Simulation summary

Fe3RhTa4 in P4/mmm, No. 123 (+0.75% shear strain between [100] and [001]) was studied in HSE, where its magnetic moment equals 0.66 Bohr magnetons per atom. CdHgZn2S4 in Fmm2 was studied in r²SCAN, where its volume equals 22.5 A^3/atom. Within rev-vdW-DF2, GeSb4Se7 in P-3m1, No. 164 is found to have a volume of 26.3 A^3/atom. Mn5Ta4Y in P4/mmm, No. 123 was studied in GGA-PBEsol, where its N(E) within ~0.2 eV of EF equals 0.846 states/eV per atom, its electron spin polarization in an energy window around EF equals -32.72 % and its largest local spin magnetic moment μ_spin equals 0.355 μB. Within v2-sregTM, Fe4Co4PtNi in Amm2 is found to have a N(E) within ~0.2 eV of EF of 0.814 states/eV per atom, an electron spin polarization in an energy window around EF of -59.59 % and a largest local spin magnetic moment μ_spin of 2.754 μB. PtRhScSn in I-4m2, No. 119 (+3% biaxial strain in the (110) plane) was studied in PET-OMAD-S (machine-learned potential), where its strain energy Es equals 25.48 meV/atom and its mean in-plane stress σ∥ (positive = tensile) equals 7.966 GPa. H6LiMnNa2 in P-3m1, No. 164 was studied in MS-B86bl, where its enthalpy of formation equals -0.17 eV per atom. CaPdSn2 in Cmcm, No. 63 (at 2 GPa) was studied in PET-OMat-S (machine-learned potential), where its volume equals 23.0 A^3/atom. Within r²SCAN, LaLuP2 in P4/mmm, No. 123 is found to have a single-crystal elastic constant C33 of 187.8 GPa, a single-crystal elastic constant C44 of 44.95 GPa, a Poisson's ratio (Voigt–Reuss–Hill average) of 0.221, a vL (polycrystal) of 4.984 km/s, a polycrystalline shear wave velocity of 2.984 km/s and a Debye temperature from elastic constants of 337.5 K. Within r2SCAN-L, Pd2Si2TiZr in R3m, No. 160 is found to have a harmonic mean of the directional hole effective masses of 0.738 m_e and a median optical excitation energy of 2.602 eV. Within PBEsol+DMFT, BaCdMnO4 in Fmm2 is found to have a highest long-lived on-site d-electron moment in the paramagnetic (PM) phase of 2.952 μB and a largest instantaneous d-shell magnetic moment of 3.158 μB. K2LaN4Re in I-4, No. 82 was studied in PET-OMat-S (machine-learned potential) (remark: doubtful: it relaxed to a cell whose proportions differ from the given one's by over 8%), where its bulk elastic modulus equals 41 GPa. Within rVV10, AlBi2Se4 in R-3m (on the lattice of InBi2Se4) is found to have a N(E) within ~0.2 eV of EF of 0.524 states/eV per atom, a Voigt–Reuss–Hill shear modulus of 13.19 GPa, a Young's modulus (Voigt–Reuss–Hill average) of 33.64 GPa, a single-crystal elastic constant C11 of 52.23 GPa, a single-crystal elastic constant C12 of 21.51 GPa and a single-crystal elastic constant C13 of 15.24 GPa. Within r²SCAN, Ag2Li7Mg5Ni4 in Cm, No. 8 is found to have a shortest Ni nearest-neighbour distance of 2.556 Å and a longest Ni–X distance (X = first-shell neighbor) of 3.299 Å. Within AM05, Ru3Ni2Al5 in P2/m (+0.75% biaxial strain in the (001) plane) is found to have a N(E) within ~0.2 eV of EF of 0.249 states/eV per atom. Co2Cu5Ni5 in C2/m, No. 12 (+0.75% biaxial strain in the (001) plane) was studied in EAM (force field), where its volume equals 11.4 A^3/atom.